First-principles data

3C-SiC in No. 216, Ni dopant on a Si site, 3C polytype, charge +1, spin 1/2, about C3v symmetry, nucleus: C with 3 Si at 1.89 to 1.91 Å and 1 Ni at 1.93 Å, 1.93 Å from the atom with the most spin, mean of 3 alike; HSE06 hybrid DFT; principal ¹³C hyperfine value (smallest in size): 1.95 MHz; principal ¹³C hyperfine value (middle in size): -12.8 MHz; principal ¹³C hyperfine value (largest in size): 14.3 MHz; core-polarization part of the isotropic ¹³C hyperfine coupling: 4.12 MHz